DFT results

Compound & Functional & Remark & Grain boundary energy [J/m²] \\
\hline
Σ9 (221)[1-10] symmetric tilt grain boundary in fluorite NiSi2 & RPBE & not checked against measurements & 0.617 \\